DFT results

Formula, Case, Functional, Remark, BDE at 0 K [eV]
the gas-phase dissociation HMe-amd → CH3NCCH3 + NHMe, "parent molecule: N,N'-dimethylacetamidine", r2SCAN-D4//ωB97X-D3(BJ), not checked against measurements, 3.63
F atom loss from gaseous GeHF to form GeH, -, r2SCAN-D4//ωB97X-D3(BJ), not checked against measurements, 5.28